Computed values

Formula  Space group  Case  Functional  Surface oxygen vacancy formation energy [eV]
murdochite-type Ni6MnO8  Fm-3m  element: O, u: Mn 4  r2SCAN+U with 4 eV on Mn  2.84
monoclinic LiTi4VO8  C2/m  element: O, face: (1 1 1)  r2SCAN+U  5.79
monoclinic Bi2Mn13Al4Si2O28  C2/m  element: O, u: Mn 0  r2SCAN+U with 0 eV on Mn  5.92
Rb2V3O8  P4bm  -  r2SCAN+U  3.85
triclinic Bi25FeO39  P1  -  r2SCAN+U  3.11
triclinic KGdMo2O8  -  -  r2SCAN+U  3.66
monoclinic InV3O9  C2/c  -  r2SCAN  3.35
γ-Mg2GeO4  -  -  r2SCAN  3.00
MgFeSiO4 olivine  -  element: O, u: Fe 0.5  r2SCAN+U with 0.5 eV on Fe  5.63
cubic TiV2O7  Pa-3  -  r2SCAN+U  3.16
tetragonal CaV4O9  P4/n  -  r2SCAN+U  5.02
monoclinic KV3O7  C2/m  -  r2SCAN+U  2.52
wakefieldite (YVO4)  -  -  r2SCAN  4.99
orthorhombic LiVSiO4  Pnma  element: O  r2SCAN+U  5.49
monoclinic TaWO5  C2/c  -  r2SCAN+U  3.95
tetragonal HfGeO4  I41/a  -  r2SCAN  3.85
monoclinic Li3Ti2V3O10  C2/m  element: O  r2SCAN+U  5.40
rhombohedral BaZr(BO3)2  R-3c  -  r2SCAN  6.26